Simulation summary

Calculations on Ta2Hf2CaSr2O12 [P1, #1] with r²SCAN yield a mean atomic volume of 13.4 A^3/atom.
With r²SCAN, we obtain for SrLa3Mn4Sn4 [Pm] an E_f of -0.55 eV atom⁻¹.